With r²SCAN+rVV10, we obtain for kesterite Na2S4SnZn an energy of formation of -1.0 eV per atom.

With r²SCAN+rVV10, we obtain for rhombohedral LiMoN2 (R3m) (remark: the magnetic order is undecided) a net moment of 0.1 μB per atom.

Calculations on tetragonal ClNiO3Sr2 (P4/nmm) (double counting: following, kelvin: 600) with PBEsol+DMFT at 600 K yield a magnetic ions' share of the states at the poorer edge of that gap of 0.0 %.

Calculations on hexagonal AuLaPb (P63/mmc) with hybrid DFT (HSE06) yield a computed band gap of 0.0 eV.

Calculations on tetragonal FeLiSe2 (I-42d) with hybrid DFT (HSE06) yield a computed band gap of 2.2 eV.

Calculations on rhombohedral ClN3SeZr3 (R-3m) with r²SCAN+rVV10 yield an energy of formation of -2.0 eV per atom.

Calculations on KSrOsO4 (P4/nmm) with DFT (r2SCAN) yield a net moment of 0.0 μB per atom.

Calculations on triclinic Cu2Ni3S6Sn (P1) with DFT (r2SCAN) yield a net moment of 0.0 μB per atom.

With DFT-PBE, we obtain for orthorhombic S3ScU (Cmcm) a density of 6.06 g/cm³, an energy above competing phases of 24 meV/atom, a cohesive energy of 5.60 eV/atom and a states at Fermi level of 0.35 per eV per atom.

Calculations on GdO(NO3) (Aem2) with r²SCAN+rVV10 yield a volume of 12 Å³ per atom.

Calculations on LiOH (P4/nmm) with optB86b-vdW yield an exfoliation energy of 19.8 meV/Å².

Calculations on trigonal Ag2BaSe2 (P-3m1) with HSEsol yield a volume of 26 Å³ per atom.